Calculated properties

When the recoil ejection of SiH from the surface of pristine Si(100) in the p(2×2) buckled-dimer reconstruction after an uptake of 0.8 HBr nm⁻² (SiH recoiling as a unit along the outward normal, bound to the surface by 3 Si–Si bonds, its Si initially 2.02 Å below the uppermost atom, 1.18 nm² supercell at 0 K) is calculated with r2SCAN (remark: this method missed its lab check on differences between elements' cohesive energies), the frozen-atom removal energy (to take neutral SiH far away with every atom frozen) is 6.72 eV.